SnPtS3Se (Cm), sheet, 3 layers; rVV10; energy of cleavage 0.4 J/m^2